r²SCAN run on Ca4Ir6O19 [I23] finished: maximum local magnetic moment = 0.64 Bohr magnetons, μ0M = 0.00 T, Fermi-level spin polarization magnitude = 0.00 %, energy of the lowest non-ferromagnetic order relative to the ferromagnetic state = -31 meV per magnetic atom
r²SCAN+rVV10 run on PbSnS2 [P21/m] finished: density = 6.39 g/cc, energy above the lowest-energy combination of other phases = 15 meV/atom, E_coh = 3.76 eV per atom [experiment: PbSnS2 (teallite, Pnma): density = 6.36 g/cm³ (measured specific gravity)]
r²SCAN run on Ni2FeSbO6 [#146] finished: average volume per atom = 10.4 Å³/atom
r²SCAN run on AgAl5Se8 [P-42m] finished: formation energy from the elements = -0.92 eV per atom